Simulation summary

(100) FeRh2Co surface [I-4m2, No. 119], 5.5 Å film | r²SCAN | E_vac − EF: 4.60 eV